Calculated properties

DFT (r2SCAN) run on Y₅Ru₂In₂ (No. 64) finished: Bader partial charge averaged over Y sites = 1.47 e, Bader partial charge averaged over Ru sites = -2.24 e, Bader partial charge averaged over In sites = -1.42 e